Within GGA-PBEsol, a niobium dopant on a tantalum site in NiPt2Ta [Pmmn, no. 59] (1-in-8 replacement) is found to have a density of states within about 0.4 eV of the Fermi energy of 0.555 states/eV per atom.
A phosphorus dopant on a sulfur site (site 3 of 3) in S2Se2SnTi [Cm, no. 8] (1-in-12 replacement) was studied in GGA-PBEsol, where its density of states within about 0.4 eV of the Fermi energy equals 0.317 states/eV per atom.
Within vdW-DF, AgAu3Sr2 [Fmmm, no. 69] is found to have a density of states within about 0.4 eV of the Fermi energy of 0.344 states/eV per atom.
TaRuPtPd [Pmmm] was studied in GGA-PBEsol, where its density of states within about 0.4 eV of the Fermi energy equals 0.578 states/eV per atom.
Ga substituting for Hf in Hf2Si [I4/mcm] (1 in 16) was studied in HSE, where its density of states within about 0.4 eV of the Fermi energy equals 0.363 states/eV per atom.
A neutral vacant aluminum site (next to 4 Al, 2 Cu, 6 Ni and 2 Ti) in Al2CuNi2Ti [Amm2, no. 38] (24-atom supercell) was studied in HSE, where its density of states within about 0.4 eV of the Fermi energy equals 0.417 states/eV per atom.
Ag substituting for Cu in Ni2CuBi4 [P21/m] (1 in 4) was studied in WC, where its density of states within about 0.4 eV of the Fermi energy equals 0.405 states/eV per atom.
An oxygen dopant on a nitrogen site (site 5 of 5) in HfN5NbZr3 [Cm, no. 8] (1-in-15 replacement) was studied in HSE, where its density of states within about 0.4 eV of the Fermi energy equals 0.257 states/eV per atom.
Within vdW-DF2, Ba substituting for La in La2CuO4 [Cmce] (1 in 8) is found to have a density of states within about 0.4 eV of the Fermi energy of 0.181 states/eV per atom.
Within TM, Y6AsSb5 [C2/m] is found to have a density of states within about 0.4 eV of the Fermi energy of 0.160 states/eV per atom.
Ga6RhY2 [P-3, no. 147] was studied in rMS-RPBEl, where its density of states within about 0.4 eV of the Fermi energy equals 0.535 states/eV per atom.
Within DFT-LDA, a neutral platinum self-interstitial in Ca3Ge3Pt2 [P21/m, no. 11] (32-atom supercell) is found to have a density of states within about 0.4 eV of the Fermi energy of 0.483 states/eV per atom.